DFT results

Li21Al2Ga12 [P-1], close pair by PBEsol -> closest separation of the Al atom pair 2.698 Å
Sr3Mg5AlSb6 [C2/m], close pair by PBEsol -> closest separation of the Al atom pair 3.471 Å
AlSi₅Ge₆ [Cm, no. 8], far pair by PBE -> closest separation of the Al atom pair 4.642 Å
Hf₅AlN₈ [I4̄m2, no. 119], far pair by PBEsol -> closest separation of the Al atom pair 6.289 Å